First-principles data

chalcopyrite CuInSe2 (space group I-42d), (110) surface, 6.1 Å film by PBEsol => calculated minimum direct band gap 0.943 eV [experiment: bulk CuInSe2 (chalcopyrite, I-42d): band gap = 1.04 eV (300 K)]